| formula | space group | functional | remark | ω_max(Γ) [1/cm] |
|---|---|---|---|---|
| CoGa2 | P4/mmm | PET-OMat-S (machine-learned potential) | without LO-TO splitting | 231 |